Ir3O7 (#15) by r2SCAN => total magnetic moment per atom 0.0 μB/atom
V3La2Sr6LiO16 (#2) by r2SCAN+U (remark: the magnetic order is undecided) => maximum local magnetic moment 0.74 μ_B, saturation magnetisation μ_0M_s 0.00 T, E(lowest non-FM order) − E(FM) 0.0 meV per magnetic atom
In2LiNaTe4 (#166) by HSE06 => calculated E_gap 0.4 eV
Bi2MgTiO6 (bismuth magnesium titanate) (#146) by r2SCAN => volume 13 Å³ per atom
Zn2Ge3O8 (#15) by r2SCAN => compression modulus 127 GPa
Ga4In2SeS5(010) surface (#9) by r2SCAN+rVV10 => surface energy per unit area 0.8 J/m2
RuSn14Te13 (#148) by PBEsol => shear modulus 18 GPa, elastic modulus (E) 49 GPa
InNi2Y2(010) surface (#65) by RPBE (remark: relaxed again to a volume 8% larger than its try's) => DFT (RPBE) adsorption energy for N* -0.81 eV
Mg2CdTe3 (Cmc21) by r2SCAN+rVV10 => total magnetic moment per atom 0.0 μB/atom
Mg2RhSnSbO8 (C2) by HSE06 => volume 12 Å³ per atom
In7GeCAs7S32 (#1), no spin by r2SCAN+rVV10 => formation energy from the elements -0.2 eV per atom
BaHoCuTe3 (Cmcm) by HSE06 (remark: 4f moments left out) => total magnetic moment per atom 0.0 μB/atom